VASP (PBE, rigid bands) predicts that CH3|Si4|H at −2.6% strain with 5×10¹² electrons per cm² has a Stark shift of the gap of -12 meV.